Computed values

With rev-vdW-DF2, we obtain for the band of the P-H stretch of PH2 bonded to Si (2 modes per cell) at the reacting site after the step PH3(g) → PH2* + H* (at the two atoms of one dimer (bare Si and bare Si)) on clean 2×1-reconstructed Si(001) surface (lateral cell size 2.4 nm²) (remark: not checked against measurements; the product may have lower forms) an IIR per cell (E ⊥ surface) of 3.2 km/mol.
With rev-vdW-DF2, we obtain for the band of the scissor of CH2 bonded to C and Ir (one mode per cell) at the reacting site before the step ZnEt* → Zn* + Et* (earlier: ZnEt2 dissociates at its bond to Et) on clean Ir(111) surface (lateral cell size 1.0 nm²) (remark: not checked against measurements) an IIR per cell (E ⊥ surface) of 0.1 km/mol.
With rev-vdW-DF2, we obtain for the band of the O-H stretch of OH bonded to Si (2 modes per cell) at the reacting site before the step O-H* + O-Ru(C5H5)* → (O)2Ru* + CpH (earlier: RuCp2 binds at O-H and loses Cp as CpH) on a-SiO2 terminated by OH at an areal density of 4.1 nm⁻² (lateral cell size 1.5 nm²) (remark: not checked against measurements; one small patch, and a learned potential made the glass) an IIR per cell (E ⊥ surface) of 40 km/mol.
With r2SCAN+rVV10, we obtain for the band of the skeletal bend at C bonded to O and W (mixed with the skeletal bend at W bonded to four C and four Ru; the higher in wavenumber of 2 such; 2 modes per cell) at the reacting site after the step W(CO)5* → W(CO)4* + CO* (earlier: W(CO)6 dissociates at its bond to CO) on clean Ru(0001) surface (lateral cell size 1.0 nm²) (remark: not checked against measurements; the product may have lower forms) an IIR per cell (E ⊥ surface) of 2.4 km/mol.
With r2SCAN+rVV10, we obtain for the band of the bend of NH bonded to Hf and Si (one mode per cell) at the reacting site after the step N-H* + Hf(NMe2)4 → N-Hf(NMe2)3* + HNMe2 on β-Si3N4(10-10) with 4.5 NH2 and 4.5 NH per nm² (1.3 nm² cell) (remark: not checked against measurements; the product may have lower forms) an IIR per cell (E ⊥ surface) of 79 km/mol.
Calculations on the band of the Ge-H stretch of GeH bonded to three Ge (one mode per cell) at the reacting site after the step AsH3(g) → AsH2* + H* (at the two atoms of one dimer (bare Ge and bare Ge)) on clean Ge(001)-2×1 (2.6 nm² cell) with r2SCAN+rVV10 (remark: not checked against measurements; the product may have lower forms) yield an IIR per cell (E ⊥ surface) of 20 km/mol.
Calculations on the band of the bend of OH bonded to Ga and In (the higher in wavenumber of 2 such; one mode per cell) at the reacting site before the step O-H* + HfCl4 → O-HfCl3* + HCl on a-InGaZnO4 terminated by OH at an areal density of 6.9 nm⁻² (lateral cell size 1.2 nm²) with r2SCAN+rVV10 (remark: not checked against measurements; one small patch, and a learned potential made the glass) yield an IIR per cell (E ⊥ surface) of 8.0 km/mol.
Calculations on the band of the bend of CH bonded to two C (the 9th highest in wavenumber of 9 such; one mode per cell) at the reacting site after the step O-H* + SiPh(OMe)3 → O-SiPh(OMe)2* + MeOH on hydroxylated α-Al2O3(0001), with 15.3 bridging OH per nm² (1.4 nm² cell) with rev-vdW-DF2 (remark: not checked against measurements; the product may have lower forms) yield an IIR per cell (E ⊥ surface) of 33 km/mol.
Calculations on the band of the O-H stretch of hydrogen-bonded OH bonded to two Hf (one mode per cell) at the reacting site before the step O-H* + AlMe3 → O-AlMe2* + CH4 on hydroxylated m-HfO2(-111) with 2.3 terminal and 2.3 bridging OH groups per nm² (lateral cell size 1.3 nm²) with rev-vdW-DF2 (remark: not checked against measurements) yield an IIR per cell (E ⊥ surface) of 38 km/mol.
Calculations on the band of the antisymmetric Co-C stretch of CH bonded to two C and Co (2 modes per cell) at the reacting site after the step CoCp(CO)2 → Co(C5H5)(CO)* + CO* on clean Rh(111) surface (lateral cell size 1.0 nm²) with rev-vdW-DF2 (remark: not checked against measurements; the product may have lower forms) yield an IIR per cell (E ⊥ surface) of 0.2 km/mol.
With r2SCAN+rVV10, we obtain for the band of the antisymmetric C-H stretch of CH3 bonded to three Mo (one mode per cell) at the reacting site after the step AlMe2(OiPr) → AlMe(OiPr)* + Me* on bare Mo(110) (1.1 nm² cell) (remark: not checked against measurements; the product may have lower forms) an IIR per cell (E ⊥ surface) of 0.0 km/mol.